formula & system & functional & remark & C 1s core-electron binding energy (CEBE) from E_F on a scale anchored to one measured line [eV] \\
\hline
clean Rh(111) surface & C atom (bonded to 2 H and 2 C; C-C 1.52 Å) of intact adsorbed BuSH, adsorption density 1.01 nm⁻² & RPBE ΔSCF on r2SCAN+rVV10 geometries & its lab check passed, but had no case like this; at best metastable, as a reacted form is lower & 284.58 \\